Compound, Symmetry, System, Method, Result
Al7N2P3As2, "Imm2, #44", -, PW91, computed minimum direct band gap 0.380 eV
Li2MnF5, C2/c, -, r2SCAN, maximum atom-resolved spin moment 3.740 μB
Li2ClF, P4/mmm, -1.5% uniaxial strain along [100], GW (G₀W₀@PBE), computed minimum direct band gap 9.693 eV
Al4Te2SeS, "P3m1, #156", (0001) in-plane biaxial strain of +1.6%, PBE0@PBE, computed minimum direct band gap 2.223 eV